DFT results

r2SCAN+D4 gives CuPt-ordered Ga0.5Al0.5As a K_0 of 76 GPa.